Calculated properties

Ba₂Si₆P₆S₅ (space group C2)
functional: r2SCAN+rVV10
V/N: 21.7 Å³ per atom